{"formula": "monoclinic Pb2Pd(SeO3)2Cl2", "sg": "P21/c, no. 14", "xc": "DFT (r2SCAN)", "average LO phonon energy [meV]": 28}
{"formula": "trigonal GaSiSe3", "sg": "P-31m, no. 162", "xc": "r2SCAN+rVV10 and r2SCAN", "average LO phonon energy [meV]": 24}
{"formula": "CsNbF6", "sg": "R-3", "xc": "DFT (r2SCAN)", "average LO phonon energy [meV]": 31}
{"formula": "rhombohedral potassium dysprosium sulfide (KDyS2)", "sg": "R-3m, no. 166", "xc": "r2SCAN+rVV10 and r2SCAN", "average LO phonon energy [meV]": 36}
{"formula": "orthorhombic Na5WO4N", "sg": "Cmc21, no. 36", "xc": "DFT (r2SCAN)", "average LO phonon energy [meV]": 49}
{"formula": "Cu3TaSe3S", "sg": "R3m", "xc": "DFT (r2SCAN)", "average LO phonon energy [meV]": 35}
{"formula": "Tm2S3", "sg": "R-3c", "xc": "DFT (r2SCAN)", "average LO phonon energy [meV]": 38}
{"formula": "Al2GeSe", "sg": "I-42d", "xc": "DFT (r2SCAN)", "average LO phonon energy [meV]": 39}
{"formula": "Ba2GeP2", "sg": "P21/c", "xc": "r2SCAN+rVV10 and r2SCAN", "average LO phonon energy [meV]": 25}
{"formula": "rhombohedral lanthanum gold fluoride (LaAu3F12)", "sg": "R-3c, no. 167", "xc": "DFT (r2SCAN)", "average LO phonon energy [meV]": 37}
{"formula": "InTe", "sg": "P-6m2", "xc": "r2SCAN+rVV10 and r2SCAN", "average LO phonon energy [meV]": 20}
{"formula": "Si2Se3S", "sg": "Cm", "xc": "r2SCAN+rVV10 and r2SCAN", "average LO phonon energy [meV]": 56}
{"formula": "triclinic FeSi4As4", "sg": "P1, no. 1", "xc": "DFT (r2SCAN)", "average LO phonon energy [meV]": 45}
{"formula": "orthorhombic strontium zinc antimonide (Sr2ZnSb2)", "sg": "Cmc21, no. 36", "xc": "r2SCAN+rVV10 and r2SCAN", "average LO phonon energy [meV]": 20}
{"formula": "rhombohedral Bi3SbTe6", "sg": "R-3m, no. 166", "xc": "r2SCAN+rVV10 and r2SCAN", "average LO phonon energy [meV]": 15}
{"formula": "trigonal BiAlTeO6", "sg": "P-31c, no. 163", "xc": "DFT (r2SCAN)", "average LO phonon energy [meV]": 57}
{"formula": "chalcopyrite CuBSe2", "xc": "DFT (r2SCAN)", "average LO phonon energy [meV]": 49}
{"formula": "B2SeS2", "sg": "I41md", "xc": "DFT (r2SCAN)", "average LO phonon energy [meV]": 74}
{"formula": "Ca3Ga2Ge3O12", "sg": "Ia-3d", "xc": "DFT (r2SCAN)", "average LO phonon energy [meV]": 72}
{"formula": "cubic TaMnCoAl intermetallic", "sg": "F-43m, no. 216", "xc": "DFT (r2SCAN)", "average LO phonon energy [meV]": 40}
{"formula": "tetragonal barium hafnium sulfide (Ba2HfS4)", "sg": "I4/mmm, no. 139", "xc": "r2SCAN+rVV10 and r2SCAN", "average LO phonon energy [meV]": 33}
{"formula": "Cd4ZnTe5", "sg": "R3m", "xc": "r2SCAN+rVV10 and r2SCAN", "average LO phonon energy [meV]": 21}
{"formula": "cubic lithium barium hydride (LiBaH3)", "sg": "Pm-3m, no. 221", "xc": "DFT (r2SCAN)", "average LO phonon energy [meV]": 117}
{"formula": "Ba3SiS5", "sg": "I4/mcm", "xc": "r2SCAN+rVV10 and r2SCAN", "average LO phonon energy [meV]": 28}
{"formula": "monoclinic yttrium magnesium sulfide (Y4MgS7)", "sg": "Cm, no. 8", "xc": "DFT (r2SCAN)", "average LO phonon energy [meV]": 28}
{"formula": "orthorhombic strontium pyroantimonate (Sr2Sb2O7)", "sg": "Imma, no. 74", "xc": "DFT (r2SCAN)", "average LO phonon energy [meV]": 58}
{"formula": "cubic strontium tin oxide (Sr6SnO8)", "sg": "Fm-3m, no. 225", "xc": "DFT (r2SCAN)", "average LO phonon energy [meV]": 59}
{"formula": "rhombohedral CdGaSbTe", "sg": "R3m, no. 160", "xc": "r2SCAN+rVV10 and r2SCAN", "average LO phonon energy [meV]": 22}
{"formula": "α-beryllium nitride", "xc": "DFT (r2SCAN)", "average LO phonon energy [meV]": 130}
{"formula": "orthorhombic cesium palladium chloride (CsPdCl3)", "sg": "Ibam, no. 72", "xc": "r2SCAN+rVV10 and r2SCAN", "average LO phonon energy [meV]": 13}
{"formula": "monoclinic Li2In2GeSe6", "sg": "Cc, no. 9", "xc": "r2SCAN+rVV10 and r2SCAN", "average LO phonon energy [meV]": 26}
{"formula": "Sr3Ga2As4", "sg": "C2/c", "xc": "r2SCAN+rVV10 and r2SCAN", "average LO phonon energy [meV]": 23}